crystal	space group	system	functional	remark	result
monoclinic arsenic(III) selenide	-	interstitial Co atom (Coᵢ)	r2SCAN+rVV10	this charge state isn't settled	shortest Co–Se bond length, q = +2 2.43 Å
2H-molybdenum(IV) selenide	P6₃/mmc, No. 194	substitutional Co impurity at the Mo site (Co_Mo)	HSE06 hybrid DFT	-	shortest Co–Se bond length, q = -2 2.51 Å; displacement of Co from the lattice site in charge state -2 0.03 Å